{"compound": "Sn4S2SeTe", "space_group": "Cmmm", "method": "PET-OMAD-S (machine-learned potential)", "wavenumber of the lowest-lying optical phonon at the Brillouin zone centre (negative if imaginary) [1/cm]": -88.97}
{"compound": "Li-Cd compound Li3Cd", "space_group": "Fm-3m", "method": "MACE-MPA-0 (machine-learned potential)", "wavenumber of the lowest-lying optical phonon at the Brillouin zone centre (negative if imaginary) [1/cm]": 158.4}
{"compound": "famatinite-type Ga0.75Al0.25As", "system": "+3% uniaxial strain along [100], other dimensions held", "method": "GFN1-xTB (tight binding)", "wavenumber of the lowest-lying optical phonon at the Brillouin zone centre (negative if imaginary) [1/cm]": 63.10}
{"compound": "aluminum trichloride", "space_group": "C2/m", "system": "+0.5% uniaxial strain along [010]", "expt.": "unstrained AlCl3 (C2/m): refractive index = 1.56 (at 589 nm)", "method": "PBE+D3(BJ)", "wavenumber of the lowest-lying optical phonon at the Brillouin zone centre (negative if imaginary) [1/cm]": 113.7, "average high-frequency dielectric constant": 3.102, "zero-frequency electronic refractive index (directional average)": 1.761}
{"compound": "PtCuAl3", "space_group": "P3m1", "method": "PET-OMat-S (machine-learned potential)", "wavenumber of the lowest-lying optical phonon at the Brillouin zone centre (negative if imaginary) [1/cm]": 108.9}
{"compound": "zinc germanium dinitride", "space_group": "R3m", "method": "r2SCAN meta-GGA", "wavenumber of the lowest-lying optical phonon at the Brillouin zone centre (negative if imaginary) [1/cm]": 125.3}
{"compound": "Bi2Te2S", "space_group": "R-3m", "system": "+3.6% biaxial strain in the (0001) plane, other dimensions held", "method": "PBE+D3(BJ)", "wavenumber of the lowest-lying optical phonon at the Brillouin zone centre (negative if imaginary) [1/cm]": 31.20}
{"compound": "Ruddlesden-Popper barium orthoplumbate", "method": "GGA-PBE", "wavenumber of the lowest-lying optical phonon at the Brillouin zone centre (negative if imaginary) [1/cm]": 59.58, "average high-frequency dielectric constant": 5.188, "zero-frequency electronic refractive index (directional average)": 2.278}
{"compound": "potassium niobium oxide", "space_group": "P4mm", "system": "+2.4% uniaxial strain along [100], other dimensions held", "expt.": "unstrained KNbO3 (Amm2): electronic permittivity = 4.69, refractive index = 2.33 (at 633 nm)", "method": "GGA-PBEsol", "wavenumber of the lowest-lying optical phonon at the Brillouin zone centre (negative if imaginary) [1/cm]": -252.4, "average high-frequency dielectric constant": 5.880, "zero-frequency electronic refractive index (directional average)": 2.425}
{"compound": "4H-copper", "method": "r2SCAN meta-GGA", "wavenumber of the lowest-lying optical phonon at the Brillouin zone centre (negative if imaginary) [1/cm]": 81.81}
{"compound": "calcium zirconium titanium oxide Ca2ZrTiO6", "space_group": "P4/mmm", "method": "r2SCAN meta-GGA", "wavenumber of the lowest-lying optical phonon at the Brillouin zone centre (negative if imaginary) [1/cm]": -200.4}
{"compound": "titanium platinum iridium silicide TiPt2IrSi4", "space_group": "Pm", "method": "MACE-MPA-0 (machine-learned potential)", "wavenumber of the lowest-lying optical phonon at the Brillouin zone centre (negative if imaginary) [1/cm]": 63.94}
{"compound": "Li-In-Sn compound LiIn2Sn", "space_group": "Fm-3m", "method": "GGA-PBEsol", "wavenumber of the lowest-lying optical phonon at the Brillouin zone centre (negative if imaginary) [1/cm]": 77.10}
{"compound": "tantalum iridium oxide TaIrO4", "space_group": "P21/c", "method": "PET-OMat-S (machine-learned potential)", "wavenumber of the lowest-lying optical phonon at the Brillouin zone centre (negative if imaginary) [1/cm]": -121.6}
{"compound": "rock-salt tin monophosphide", "space_group": "Fm-3m", "system": "+4.5% uniaxial strain along [001]", "method": "GGA-PBEsol", "wavenumber of the lowest-lying optical phonon at the Brillouin zone centre (negative if imaginary) [1/cm]": -108.6}
{"compound": "thallium telluride Tl2Te5", "space_group": "I4/m", "method": "rev-vdW-DF2", "wavenumber of the lowest-lying optical phonon at the Brillouin zone centre (negative if imaginary) [1/cm]": 13.06}